First-principles data

When Ni$_4$Co$_3$Cu$_3$ (P4mm) is calculated with LDA (remark: doubtful: it includes the strain energy of another functional's geometry), the formation energy per atom is 0.08 eV/atom.